Computed values

When ZrPt$_{3}$Ge$_{2}$Si$_{2}$ (space group Pm) is calculated with PBEsol, the mean distance from the Pt site to its first shell of neighbours is 2.508 Å.
When Pt$_{5}$Ge (space group C2/m) is calculated with r2SCAN, the mean distance from the Pt site to its first shell of neighbours is 2.815 Å.
We ran r2SCAN on Ni$_{2}$Cu$_{3}$Pt$_{3}$Al$_{2}$ (space group Pm) (on the lattice of Ni2Cu3Ag3Al2) (remark: doubtful: the result may have an error that comes from the set-up or the analysis) and found that its mean distance from the Pt site to its first shell of neighbours is 2.753 Å.
We ran r2SCAN on ZrPt$_{3}$Ge$_{4}$ (space group Pm) and found that its mean distance from the Pt site to its first shell of neighbours is 2.782 Å.